## the gas-phase reaction MoOF4 + Si(OOH)(OSiH3)3 → Mo(OOSi(OSiH3)3)(OH)F4, second reactant: a molecular model of a hydroperoxide; surface modeled: silica
ωB97X-D3(BJ) results
remark: the new group bends back onto the metal, which a surface may not allow
zero-point vibrational energy contribution to the heat of reaction: 5.5 kJ/mol